DFT results

PBE+D2 run on FeCoPdNi (Pmmm) finished: N(E) within ~0.2 eV of EF = 0.720 states/eV per atom, spin polarisation near the Fermi level = -61.14 %, max. atomic spin moment ms = 2.907 Bohr magnetons
DFT (PBE) run on ZrTaGe2 (Pmmm) (remark: doubtful: the average over energy may be far from the value at the Fermi level itself, and can even change the other way) finished: N(E) within ~0.2 eV of EF = 0.517 states/eV per atom
RPBE run on HfNbN2 (P-6m2) finished: N(E) within ~0.2 eV of EF = 0.363 states/eV per atom, Fermi velocity averaged over the Fermi surface = 4.371 10⁵ m/s
vdW-DF-C09 run on Ru4GeC3 (R3m) finished: N(E) within ~0.2 eV of EF = 0.628 states/eV per atom
optB88-vdW run on rock-salt TiB (Fm-3m) finished: N(E) within ~0.2 eV of EF = 0.594 states/eV per atom, Fermi velocity averaged over the Fermi surface = 5.834 10⁵ m/s
DFT (PBE) run on IrNi3Ge2Si2 (Pm) finished: N(E) within ~0.2 eV of EF = 0.296 states/eV per atom
DFT (PBE) run on PbSnO2Te (I4mm) finished: N(E) within ~0.2 eV of EF = 0.330 states/eV per atom
DFT (LDA) run on BaVSb2 (I4/mmm) finished: N(E) within ~0.2 eV of EF = 0.805 states/eV per atom, max. atomic spin moment ms = 0.887 Bohr magnetons
TPSS run on ordered Ge0.75Sn0.25 (P-4m2), -2.4% strain applied along the [110] axis finished: N(E) within ~0.2 eV of EF = 0.058 states/eV per atom, ΔE vs. the undeformed cell = 3.117 meV atom⁻¹, longitudinal stress in uniaxial tension (+) or compression (−) = -1.522 GPa
DFT (r2SCAN) run on CdSnS2 (P4/nmm) finished: N(E) within ~0.2 eV of EF = 0.170 states/eV per atom
DFT (r2SCAN) run on TiSi (Cmmm), +1.5% biaxial strain in the (001) plane finished: N(E) within ~0.2 eV of EF = 0.528 states/eV per atom, ΔE vs. the undeformed cell = 4.522 meV atom⁻¹, half-trace of the in-plane stress tensor (compression negative) = 3.319 GPa
PW91 run on WAs2 (C2/m) finished: N(E) within ~0.2 eV of EF = 0.413 states/eV per atom
DFT (LDA) run on V2CN (P4/mmm) finished: N(E) within ~0.2 eV of EF = 0.615 states/eV per atom, Fermi velocity averaged over the Fermi surface = 4.773 10⁵ m/s
rSCAN run on ZrTiNbN3 (Imm2) finished: N(E) within ~0.2 eV of EF = 0.390 states/eV per atom
DFT (r2SCAN) run on ordered TiIn0.25Al0.75 (Cmmm) finished: N(E) within ~0.2 eV of EF = 0.775 states/eV per atom
DFT (PBE) run on CuSnAl2S5 (P3m1), at p = 8 GPa finished: N(E) within ~0.2 eV of EF = 0.327 states/eV per atom
LAK run on In2AlNSb2 (I-4m2), -2% isotropic strain within the (001) plane finished: N(E) within ~0.2 eV of EF = 0.229 states/eV per atom, half-trace of the in-plane stress tensor (compression negative) = -1.643 GPa
DFT (PBE) run on RuMoSi4 (P4/mmm) finished: N(E) within ~0.2 eV of EF = 0.318 states/eV per atom
DFT (PBEsol) run on PdNi2 (Immm), +2% biaxial strain in the (010) plane, other dimensions held finished: N(E) within ~0.2 eV of EF = 1.700 states/eV per atom, spin polarisation near the Fermi level = -81.75 %, max. atomic spin moment ms = 0.724 Bohr magnetons, ΔE vs. the undeformed cell = 12.51 meV atom⁻¹, half-trace of the in-plane stress tensor (compression negative) = 8.091 GPa
RPBE run on Hf4NbN5 (I4/mmm), +4.5% isotropic strain within the (001) plane finished: N(E) within ~0.2 eV of EF = 0.383 states/eV per atom
DFT (PBEsol) run on AuSn2 (Fm-3m), lattice fixed to that of PtSn2 finished: N(E) within ~0.2 eV of EF = 0.489 states/eV per atom, Fermi velocity averaged over the Fermi surface = 9.940 10⁵ m/s, direction-averaged Drude plasma frequency = 7.921 eV, direction-averaged resistivity scaling figure of merit (ρ0λ) = 8.437 10⁻¹⁶ Ω m²
optB88-vdW run on RuIr (R-3m) finished: N(E) within ~0.2 eV of EF = 0.951 states/eV per atom, Fermi velocity averaged over the Fermi surface = 6.758 10⁵ m/s
DFT (r2SCAN) run on Ga2PSb (R3m), -3% biaxial strain in the (0001) plane finished: N(E) within ~0.2 eV of EF = 0.017 states/eV per atom, ΔE vs. the undeformed cell = 22.12 meV atom⁻¹, half-trace of the in-plane stress tensor (compression negative) = -4.985 GPa
PBE+SOC run on TaMoS4, sheet, +1% uniaxial strain in its plane, at right angles to a shortest lattice vector, other dimensions held finished: N(E) within ~0.2 eV of EF = 0.443 states/eV per atom
DFT (PBEsol) run on NiSbS4 (P2/m) finished: N(E) within ~0.2 eV of EF = 0.489 states/eV per atom
PBE+D3(BJ) run on SnPtSe4 (P3m1), lattice fixed to that of SnPtS4 finished: N(E) within ~0.2 eV of EF = 0.207 states/eV per atom
revPBE run on NiCu2 (I4/mmm) (remark: doubtful) finished: N(E) within ~0.2 eV of EF = 0.691 states/eV per atom
DFT (r2SCAN) run on Mn6CuAlC2 (P4/mmm) finished: N(E) within ~0.2 eV of EF = 0.428 states/eV per atom, spin polarisation near the Fermi level = -13.70 %, max. atomic spin moment ms = 2.966 Bohr magnetons
vdW-DF run on Cu2GeHfO4 (P-3m1) finished: N(E) within ~0.2 eV of EF = 0.302 states/eV per atom
r²SCAN+D4 run on GaAlNAs (P3m1) finished: N(E) within ~0.2 eV of EF = 0.093 states/eV per atom
DFT (PBE) run on HgInAl (F-43m) finished: N(E) within ~0.2 eV of EF = 0.375 states/eV per atom, Fermi velocity averaged over the Fermi surface = 10.94 10⁵ m/s, Hill shear modulus = 3.87 GPa, Hill-averaged Young's modulus = 11.26 GPa, elastic stiffness constant C11 = 45.95 GPa, elastic stiffness constant C12 = 37.99 GPa
DFT (PBEsol) run on Cu2GeTe3 (Imm2), -1% isotropic strain within the (100) plane finished: N(E) within ~0.2 eV of EF = 0.188 states/eV per atom, ΔE vs. the undeformed cell = 1.529 meV atom⁻¹, half-trace of the in-plane stress tensor (compression negative) = -0.860 GPa